When the (110) surface of TiTa4Mn5 in P4/mmm (4.3 Å film) is calculated with GGA-PBEsol, the WF is 4.50 eV.